1. Ni4AgIn (F-43m, no. 216): r2SCAN Re(ε) at 633 nm -10, Im(ε) at 633 nm 17
2. Cd(XeF2)(BF4)2 (P2_1/c, no. 14): r²SCAN+rVV10 ΔE_f -2.48 eV/atom
3. NiMnV4O12 (C2, no. 5): r²SCAN+U elastic tensor component C11 107 GPa, elastic tensor component C12 46.9 GPa, elastic tensor component C13 43.2 GPa, elastic tensor component C22 87.8 GPa, elastic tensor component C23 37.3 GPa, elastic tensor component C33 115 GPa
4. La2Ga6Sn (P-3m1, no. 164): r2SCAN bandwidth of hyperbolic dispersion 0.00 eV, average imaginary part of the interband relative permittivity (800–2500 nm) 57
5. SrAs (P-6m2, no. 187): r²SCAN+rVV10 first-neighbor distance r(As–As) 2.63 angstrom, d_NN(Sr–As) 3.09 angstrom
6. Dy2Cu12Ga5 (R-3m, no. 166): r2SCAN interband part of Im ε(ω) at a photon energy of 0.5 eV 133, interband part of Im ε(ω) at a photon energy of 0.75 eV 87, interband part of Im ε(ω) at a photon energy of 1 eV 54, interband part of Im ε(ω) at a photon energy of 1.25 eV 32, interband part of Im ε(ω) at a photon energy of 1.5 eV 22, interband part of Im ε(ω) at a photon energy of 2 eV 12
7. C20H14N2O2 (P2_1/c, no. 14): r²SCAN+rVV10 theoretical min. direct gap 1.93 eV
8. Na3Tl(NO3)4 (R32): r2SCAN electron effective mass for density of states calculations 11 m₀, CB effective density of states at room temperature 8.9e+20 per cm³, energy separation between the two lowest conduction bands 0.00 eV, hole effective mass 15 m₀, hole density-of-states effective mass 12 m₀, VB effective density of states at room temperature 1e+21 per cm³
9. NaLiAlF5 (C2/c, no. 15): r2SCAN effective mass of electrons at an angle of 6° to [10−1] 0.61 m₀, electron effective mass perpendicular to that direction 0.62 m₀
10. Mg2Co3O8 (P63mc): r²SCAN+U mean Bader effective charge Q_B of Mg 1.76 e, mean Bader effective charge Q_B of Co 1.67 e, mean Bader effective charge Q_B of O -1.07 e
11. GaSnTe (R-3m, no. 166): r²SCAN+rVV10 N(E_F) with SOC 0.07 per eV per atom
12. Sc3NS2 (P-3m1, no. 164): r2SCAN (remark: metallic, and in good metals electrons carry most of the heat) Pugh's ratio B/G 1.49, longitudinal sound velocity 8.00 km/s, sound velocity v_T (shear mode) 4.76 km/s, Debye-averaged speed of sound 5.27 km/s, Debye characteristic temperature 631 K, lower limit of lattice thermal conductivity 1.6 W/(m K)
13. RbCr3Se3 (P63/m): r2SCAN m_e* (∥ ab) 6.4 m₀, electron effective mass along c 0.41 m₀
14. Ba2NiNbO6 (Fm-3m, no. 225): r²SCAN+U atomic volume 13.1 Å^3/atom
15. CuCr4GeS8 (F-43m): r2SCAN reflectance dip wavelength 640 nm, dip reflectivity R_dip 32 %
16. Cs3RbAu2Sb2 (Pm): r²SCAN+rVV10 ΔE_f -0.61 eV/atom